DFT results

With rVV10, we obtain for a neutral Ca vacancy in Ca2PbI6 in P-31m (27-atom cell) (remark: doubtful) a total spin moment ms of the cell of 0.361 μB and a maximum site-projected spin moment of 0.042 μB.